First-principles data

Crystal, Space group, System, Method, Remark, Electron work function [eV]
Co3Pt, I4/mmm, "(100) surface, 9.0 Å film", GGA-PBEsol, -, 4.93
Sc3ZnN(10-10) surface, R-3c, 5.3 Å film, GGA-PBEsol, -, 3.17
Ag2CuInS4(100) surface, I-4, 14.0 Å film, r2SCAN+D3(BJ)-ATM, -, 5.46
TaTcIrAl, F-43m, "(110) surface, 13.1 Å film", TASK, -, 4.37
LaIr(10-10) surface, P63/mmc, 11.5 Å film, vdW-DF-cx, -, 1.80
NbMn2S6, -, "As-on-S substitution (As_S) (next to 1 Mn and 2 Nb) in a sheet, 1 in 18", r2SCAN+rVV10, -, 5.48
Zr2FeSi2, P4/mbm, "(100) surface, 6.1 Å film", GGA-PBEsol, -, 3.69
Ta5Rh, P4/mmm, "(110) surface, 4.6 Å film", r2SCAN+D3(BJ)-ATM, -, 4.48
CsO3(010) surface, P21/c, 9.0 Å film, HSE, doubtful: the cell's symmetry or starting geometry may have kept it from a lower structure, 4.20
Sc2Rh4ZnSn, R-3m, "(10-10) surface, 3.8 Å film", HSE, -, 3.88
LaCoZn, P-62m, "(10-10) surface, 6.1 Å film", r2SCAN+rVV10, -, 2.73
LaRhPF, P4/nmm, "(100) surface, 9.7 Å film", r2SCAN+SOC, -, 3.63